Simulation summary

Crystal	System	Functional	Remark	Distance from the attacked Ta to the leaving O [Å]	Distance from the attacked Ta to the molecule's Cl [Å]	Distance from the molecule's Cl to the transferred H [Å]	Distance from the leaving O to the transferred H [Å]
amorphous Ta₂O₅ network	reaction Ta-O + HCl → Ta-Cl + H-O of one molecule with one Ta-O bond, reaction product for a single bond of length 2.01 Å selected for low TS energy, target Ta bound to 5 O, departing O bound to 3 Ta at 100° and 141° from the bond	r²SCAN+rVV10	a learned potential made the glass; the attacked bond doesn't fully break	2.24	2.47	1.90	1.00